DFT results

amorphous HfO₂ surface with F at an areal density of 6.7 atoms/nm², surface Hf atom (bonded to 5 O and F, and to F of the adsorbate; 3.2 Å below the adsorbate-free surface's top heavy atom) beside reacted HF (split into F (on Hf) and H (on O)), adsorbed at an areal density of 0.84/nm²
functional: r2SCAN on r2SCAN+rVV10 geometries
remark: one small patch, and a learned potential made the glass; the surface is metastable, as it has a lower form; other products may be lower
initial-state Bader charge of Hf (no core hole): 2.70 e
net Bader charge of the core-ionized hafnium atom, core-hole charge included: 2.87 e